When a neutral C vacancy (V_C) (next to 1 Mo, 2 Nb and 3 Ta) in monoclinic Mo2NbTa4C7 in Cm, monoclinic (42-atom cell, from the pure elements) is calculated with GAM (remark: doubtful: it includes the strain energy of another functional's geometry), the defect formation enthalpy ΔH_f is -1.28 eV.

We ran HSE12 on ZrTeSe4 in C2/m and found that its calculated width of the largest electronic gap close to E_F is 1.105 eV and its calculated HOMO-LUMO energy gap ΔE_HL is 1.105 eV.

When tetragonal Ni2CoY3 in P4/mmm, tetragonal is calculated with DFT (PBEsol), the density of states N(E) averaged over approximately E_F ± 0.4 eV is 0.668 states/eV per atom, the near-E_F spin polarization is -2.31 % and the maximum site-projected spin moment is 0.599 μB.

When monoclinic Pt6NbTa2W3 in C2/m, monoclinic is calculated with PET-OMat-S (machine-learned potential), the incompressibility is 255 GPa.

We ran DFT (PBEsol) on tetragonal ZnCuMg6 (100) in I4/mmm, tetragonal (6.6 Å film) and found that its specific surface energy is 0.85 J m⁻².

We ran DFT (PBEsol) on rhombohedral ordered Mg0.2Cd0.4Hg0.4Te (11-20) in R3m, rhombohedral (4.6 Å film) and found that its specific surface energy is 0.21 J m⁻².

We ran r2SCAN+rVV10 on tetragonal RuLaMgBaO6 in I-4, tetragonal (remark: not the ground state) and found that its maximum site-projected spin moment is 1.734 μB.

We ran DFT-LDA on InSeF in C2/m (remark: without LO-TO splitting) and found that its highest phonon wavenumber at q = 0 (without LO–TO splitting) is 369 1/cm.

When Au-site Zn (Zn_Au) (site 1 of 3) in rhombohedral Au4Ca3 in R-3, rhombohedral (1 in 16) is calculated with r2SCAN+SOC, the density of states N(E) averaged over approximately E_F ± 0.4 eV is 0.429 states/eV per atom.

We ran DFT (r2SCAN) on the (11-20) surface of Pt2NiCuAl6 in P3m1 (6.2 Å film) and found that its specific surface energy is 1.55 J m⁻².

We ran hybrid DFT (HSE06) on tetragonal In3Hf5 (110) in P4/mmm, tetragonal (6.5 Å film) (remark: doubtful: it includes the strain energy of another functional's geometry) and found that its specific surface energy is 1.71 J m⁻².

When rhombohedral Al2HfSc4 in R-3m, rhombohedral is calculated with DFT (PBEsol), the average volume per atom is 20.8 Å3/atom.